formula  case  method  remark  minimum interatomic distance to Au [angstrom]
additional Au atom in carbon-doped oxide (SiCOH) with one methyl per Si atom  charge state 0, averaged over the lowest-energy site in each cell  r2SCAN meta-GGA  this method missed its lab check; the glass is a bond-switching model  2.12